First-principles data

- the first transition state in the aqueous cleavage of the Ge-Si bond of Ge(SiH3)3-SiH3 (a cluster model of SiGe) by F⁻, 3 further explicit waters, etchant at 1 mol/L, direct path with no adduct; at this point: Ge-F forms and Ge-Si breaks: B3LYP-D4/C-PCM Ge-Si distance (bond to the leaving group) 3.423 Å, magnitude of the imaginary frequency 137 cm-1, Ge-F distance (forming bond) 1.893 Å, angle between the forming bond and the bond to the leaving group 168 degrees
- the first transition state in the aqueous cleavage of the Ge-Si bond of GeH2(SiH3)-SiH3 (a cluster model of SiGe) by F⁻ with NH4⁺, 3 further explicit waters, etchant at 1 mol/L, its parts already together, direct path with no adduct; at this point: Ge-F forms, Ge-O forms and Ge-Si breaks: B3LYP-D4/C-PCM Ge-Si distance (bond to the leaving group) 3.992 Å, magnitude of the imaginary frequency 71 cm-1